Calculated properties

InGaZnO4 (amorphous), O atom (bonded to 2 In and 1 Ga; 3.13 Å from the defect) at interstitial H (charge -1; as a hydroxyl; nearest metals Ga at 2.4 Å, Ga at 2.6 Å, Zn at 2.9 Å, In at 2.9 Å and Zn at 3.0 Å) / DFT (r2SCAN) (remark: not checked against measurements; a learned potential made the glass; it may ionize in a larger cell; metals trap two of the electrons, and in HSE06 such forms are almost never as stable as charge +1; includes a lasting rearrangement of the glass; without the cell's charged background, about 0.2 eV higher per unit of positive charge; with the core hole its sign may differ) / initial-state O 1s binding-energy shift (relative to its element's mean in the defect-free film) -0.25 eV / initial-state O 1s binding-energy shift (relative to the same atom without the defect) -0.26 eV